Be2 Os1 (P6₃/mmc, #194) was studied in r²SCAN, where its mass per unit volume equals 12.04 g/cm3, its energy relative to the most stable decomposition products equals 46 meV atom⁻¹, its cohesive energy of the solid equals 5.52 eV per atom and its total DOS at the Fermi energy equals 0.58 per eV per atom.
Within r2SCAN, of the electrons alone, at long wavelengths, KGe3NbO9 (P-6c2) is found to have an index of refraction of 1.769 and a double refraction of 0.113.
Cs2 Na1 Nb1 S4 (I4̄2m, #121) was studied in r²SCAN, where its optical dielectric constant equals 3.80.
Within r²SCAN, N2 Se1 Th2 (P3̄m1, #164) is found to have a formation energy per atom of -2.20 eV per atom.